Calculations on V3Cr5C4O4 (Cm) with DFT (PBEsol) (remark: doubtful: the cells may be in different spin or electronic states, so their differences needn't come from the stated change) yield an average distance between Cr and its 6 nearest neighbours of 2.088 Å.